Q: What does DFT-r2SCAN give for FeAl₂B₂ (space group P4/mbm)?
A: The colour parameter L* is 71, the color coordinate a* is 4, the b* coordinate in CIELAB colour space is -4 and the CIELAB chroma C* is 5.